{"compound": "O_i near the o-Hf0.5Zr0.5O2(100)/a-SiO2 interface", "system": "d = 1.2 Å into a-SiO2 (interface 1), coordination 1 O + 1 Si for charge +2 and 1 Hf + 1 Si for charge -2", "method": "HISS", "remark": "one site in one model; includes a wider rearrangement of the stack; the defect moves or rebonds away from this site; its depth differs with its charge; the same calculation in HSE06 missed its lab check", "position of the +2/+1 level above the valence-band top of orthorhombic Hf0.5Zr0.5O2 [eV]": 1.18, "position of the +1/0 level above the valence-band top of orthorhombic Hf0.5Zr0.5O2 [eV]": 2.32}